Simulation summary

With RPBE on rescaled rev-vdW-DF2 geometries, we obtain for inward diffusion of O at the Si/Ti-terminated C54-TiSi$_{2}$(131) surface (axes a < b < c, 1.4 O atoms/nm², from its most stable site up to 2.15 Å deep to that 2.15 to 4.3 Å deep) (remark: not checked against measurements; run without spin, though it may be magnetic; a lower route may have been missed; not the effective barrier, as the route passes a lower minimum that would trap the atom) a saddle-point energy relative to the initial site, ZPE not included of 1.05 eV.